Simulation summary

Cl_O in low-density a-InGaZnO4 (5.24 g/cm³), site mean by HSE06 (relaxed in HSE06) (remark: a learned potential made the glass; not checked against measurements) -> Fermi level, counted upwards from the conduction band minimum, at which the ion takes two electrons and parts into a neutral O vacancy and a distant ion (charge +1) 0.37 eV